crystal & symmetry & case & experiment & method & remark & computed E_gap [eV] \\
\hline
ScBN2 & No. 156 & fixed AlBN2 cell & - & HSEsol & - & 0.00 \\
Ni6SiGe & No. 123 & uniaxial [100] strain of +2%, laterally clamped & - & r²SCAN & - & 0.00 \\
Mg5RhAg & No. 123 & - & - & TM & - & 0.00 \\
Ca2PdPt5Al4 & No. 65 & - & - & HSE06 & - & 0.00 \\
Sc4AsSe3 & No. 139 & - & - & HSE12s+SOC & - & 0.00 \\
inverse spinel magnesium orthotitanate & No. 74 & biaxial ε_∥ = +1.5%, (001) plane & - & B3LYP & - & 4.57 \\
Sr2CaRuO6 & No. 87 & - & - & HSE12s & doubtful & 0.89 \\
indium(III) arsenide & No. 205 & - & InAs (zincblende, F-43m): band gap 0.36 eV (300 K, direct) & PBEsol & - & 0.00 \\
Ga4PAsSb2 & Amm2 & at 0.5 GPa & - & HSE06 & - & 0.76 \\
HfTiAu2 & No. 12 & uniaxial strain ε = +2.4% along [100] & - & HISS & - & 0.00 \\
CsCd4Bi3 & No. 123 & uniaxial strain ε = +1.2% along [110] & - & HSE06 & - & 0.00 \\
LuFeSi & No. 129 & - & - & PBEsol & - & 0.00 \\